DFT results

monoclinic ordered In0.75Ga0.25P0.75As0.25 (#6), at 6 GPa by DFT-HSE06 (remark: without LO-TO splitting) → top zone-centre optical mode 387 1/cm
orthorhombic InAl2Y6Cd3 (#71) by DFT-r2SCAN (remark: without LO-TO splitting) → top zone-centre optical mode 236 1/cm
cubic AlFeCo2 (#225), -1% biaxial strain in the (001) plane by HISS (remark: without LO-TO splitting) → top zone-centre optical mode 356 1/cm
In5NP4 (R3m), +1.5% uniaxial strain along [0001] by DFT-r2SCAN (remark: without LO-TO splitting) → top zone-centre optical mode 498 1/cm
orthorhombic ordered YFe2Sn0.5Si1.5 (#38) by DFT-r2SCAN (remark: without LO-TO splitting) → top zone-centre optical mode 437 1/cm
tetragonal MgAs2 (#98) by DFT-r2SCAN (remark: without LO-TO splitting) → top zone-centre optical mode 287 1/cm
monoclinic ordered Na0.5Li0.5AuF4 (#12) by DFT-PBEsol (remark: without LO-TO splitting) → top zone-centre optical mode 597 1/cm
ScAu2Sb (P4/mmm) by DFT-PBEsol (remark: without LO-TO splitting) → top zone-centre optical mode 227 1/cm